HSE06 gives CdHf2N (Cmcm, No. 63) a calculated energy gap of 0.0 eV. rVV10 predicts that InBiSb2Te6 (Cm, No. 8) has a cell volume per atom of 34 A^3/atom. rSCAN predicts that TiTeH2 (R-3m, No. 166) (with the lattice vectors of HfTeH2) has an average DOS within approximately ±0.2 eV of the Fermi level of 0.173 states/eV per atom. PET-OMat-S (machine-learned potential) predicts that BiCa2Ba2Te2Br (I4/mmm, No. 139) has a C44 of 10.09 GPa, a maximum phonon frequency at Γ (simulation cell) of 134.3 cm⁻¹, an isotropic Poisson ratio (VRH) of 0.250, a v_L (polycrystal) of 3.155 km/s, a transverse sound velocity v_t of the polycrystalline aggregate of 1.820 km/s and a Debye temperature (elastic) of 176.7 K. PBEsol predicts that BiZrSc (P4/nmm, No. 129) has a cell volume per atom of 24 A^3/atom. PET-OMAD-S (machine-learned potential) gives thortveitite-type Y2Si2O7 a compression modulus of 141 GPa. In experiments on Y2Si2O7 (γ, P21/c), the bulk modulus is 112 GPa (ceramic). PBEsol predicts that BaSr2Mg (P4/mmm) (on the lattice of BaSr2Zn) has a basal-plane ρλ of 17.88 10⁻¹⁶ Ω m² and a ρ × λ parallel to the c axis of 26.86 10⁻¹⁶ Ω m². PBEsol gives MoHfTiC3 (Imm2, No. 44) a softest optical mode frequency at q = 0 (negative if unstable) of 154.5 cm⁻¹. PBEsol predicts that AlV5 (Cmmm, No. 65) has a cell volume per atom of 13 A^3/atom. HSEsol gives Heusler Co2MnSb (Fm-3m, No. 225) a cell volume per atom of 13 A^3/atom. LDA gives SnMgN2 (I-42d, No. 122) a directionally averaged hole effective mass (harmonic mean) of 0.356 m_e. r²SCAN gives Cu2SOH2 (Pmn21, No. 31) a calculated E_g^dir of 1.507 eV.